First-principles data

Calculations on YSc3Cu4Si4 (space group C2/m) with r2SCAN yield a crystallographic density Dx of 4.930 g/cm3, an average nearest-neighbor distance ⟨dNN⟩ of 2.514 Å, a lattice constant a of 15.59 Å, a lattice parameter b of 4.058 Å, a c-axis length of 7.029 Å and a ∠(a, c) of the conventional cell of 116.6 degrees.